First-principles data

AlGaNP (P3m1, no. 156), substitutional Sn impurity at the Ga site (Sn(Ga)), 1 in 9 / PET-OMat-S (machine-learned potential) / substitution energy: 1.6 eV
ordered In0.5Ga0.5As0.5Sb0.5 (Pmm2, no. 25), substitutional Zn impurity at the Ga site (Zn(Ga)), 1 in 8 / r2SCAN meta-GGA (remark: doubtful) / substitution energy: 0.4 eV
Pt3SSe5 (P3m1, no. 156), substitutional Sb impurity at the S site (Sb(S)), 1 in 4 / PET-OMat-S (machine-learned potential) (remark: doubtful: it includes the strain energy of another functional's geometry) / substitution energy: -0.1 eV
Li2AgSn intermetallic (Fm-3m, no. 225), substitutional Pb impurity at the Sn site (Pb(Sn)), 1 in 8 / GGA-PBEsol (remark: doubtful: it includes the strain energy of another functional's geometry) / substitution energy: 0.3 eV
Ge6Si5Sn (Pm, no. 6), substitutional B impurity at the Si site (B(Si)) (site 4 of 5), 1 in 10 / DFT-LDA (remark: doubtful: it includes the strain energy of another functional's geometry) / substitution energy: 0.9 eV
AlTlS2 (P63/mmc), Mn substituting for Al, 1 in 8 / optB88-vdW (remark: doubtful: it includes the strain energy of another functional's geometry) / substitution energy: 1.5 eV
C (Fd-3m, no. 227), substitutional Al (Al(C)), 1 in 54 / GGA-PBEsol / substitution energy: 7.8 eV
hafnium tin selenide (HfSnSe4) (P-3m1, no. 164), substitutional Te impurity at the Se site (Te(Se)) (next to 3 Hf), 1 in 16 / MACE-MPA-0+D3(BJ) (machine-learned potential) / substitution energy: 0.8 eV
ordered W0.5Mo0.5S2 (P-6m2, no. 187), substitutional Fe impurity at the Mo site (Fe(Mo)), under +2% of biaxial strain in the (0001) plane, 1 in 4 / PET-OMat-S+D3(BJ) (machine-learned potential) / substitution energy: 2.5 eV
Si-III, substitutional Al (Al(Si)), 1 in 32 / GGA-PBE / substitution energy: 0.4 eV
beta-MoB2 (R-3m), O substituting for B (site 1 of 2), 1 in 16 / SCAN (remark: doubtful: it includes the strain energy of another functional's geometry) / substitution energy: 1.0 eV
sodium chromium selenide (NaCrSe2) (R-3m, no. 166), substitutional Ti impurity at the Cr site (Ti(Cr)), 1 in 7 / MACE-MPA-0 (machine-learned potential) / substitution energy: -1.5 eV
TiNb2Mo4 intermetallic (Cm, no. 8), substitutional Hf impurity at the Nb site (Hf(Nb)) (14-fold site), 1 in 8 / r2SCAN+SOC (remark: doubtful: it includes the strain energy of another functional's geometry) / substitution energy: 0.4 eV
LaBi2 (Cmce), Zr substituting for La, 1 in 8 / MACE-MPA-0 (machine-learned potential) / substitution energy: 2.0 eV
TiMoCoAl5 (P4/mmm), V substituting for Mo, 1 in 4 / GGA-PBE / substitution energy: 0.2 eV
C3GeSi4 (P-43m, no. 215), substitutional B impurity at the Ge site (B(Ge)), 1 in 4 / GGA-PBE (remark: doubtful: it includes the strain energy of another functional's geometry) / substitution energy: -2.2 eV
chromium iron boride (CrFeB4) (P-6m2, no. 187), substitutional Co impurity at the Fe site (Co(Fe)), 1 in 4 / SevenNet-0 (machine-learned potential) / substitution energy: 0.1 eV
ordered Hg0.25Cd0.25Zn0.5S (P3m1, no. 156), substitutional Ga impurity at the Zn site (Ga(Zn)) (site 2 of 2), 1 in 8 / PBE+D3(BJ) (remark: doubtful: it includes the strain energy of another functional's geometry) / substitution energy: 1.0 eV
Li5Al4 intermetallic (P-3m1, no. 164), substitutional Fe impurity at the Al site (Fe(Al)) (next to 4 Al and 10 Li), 1 in 16 / GGA-PBEsol / substitution energy: 1.1 eV
ScAlIn2N4 (P2/m), Cd substituting for In (site 2 of 2), under -1% of biaxial strain in the (001) plane (on the ordered crystal's own axes), 1 in 8 / SevenNet-0 (machine-learned potential) / substitution energy: 0.5 eV
Ge3SSeTe (Cm, no. 8), substitutional Li impurity at the Ge site (Li(Ge)) (next to 3 Se and 3 Te), under -1.5% of biaxial strain in the (11-20) plane, 1 in 12 / PET-MAD-S 1.6 (machine-learned potential) / substitution energy: -2.2 eV
CuCd2GaS4 (I-42m), Ag substituting for Cu, 1 in 5 / PET-MAD-S 1.6 (machine-learned potential) / substitution energy: 0.2 eV
CMo3N3Nb (P3m1, no. 156), substitutional O impurity at the N site (O(N)) (site 2 of 3), 1 in 12 / GGA-PBEsol / substitution energy: -0.6 eV
Sb2SiZn (R3m, no. 160), substitutional Sn impurity at the Si site (Sn(Si)), 1 in 13 / GGA-PBEsol / substitution energy: -0.5 eV